First-principles data

Task: estimate the r²SCAN+rVV10 result for Pb2Sn4TeSe5 (C2) (remark: doubtful: it includes the strain energy of another functional's geometry).
Answer: enthalpy of mixing ΔH_mix from the Immm end members PbSn2Te3 and PbSn2Se3 10.66 meV atom⁻¹